compound & space group & case & functional & power factor S²σ at optimal electron doping at 300 K for a relaxation time of 10 fs [μW/(cm K²)] & p-type PF_max (300 K, τ = 10 fs) [μW/(cm K²)] \\
\hline
Ag2BaGeS4 & I-42m & temperature: 300, doping: 20 & a relaxation time of 10 fs in r²SCAN with spin-orbit coupling & 2.0 & 3.2 \\
TlCuSb$_{2}$Te$_{4}$ & Cmc2$_{1}$, no. 36 & temperature: 300, doping: 20 & a relaxation time of 10 fs in r²SCAN with spin-orbit coupling & 4.6 & 9.7 \\
LiCaSb & Pnma, no. 62 & temperature: 300, doping: 20 & a relaxation time of 10 fs in r²SCAN with spin-orbit coupling & 13.5 & 2.3 \\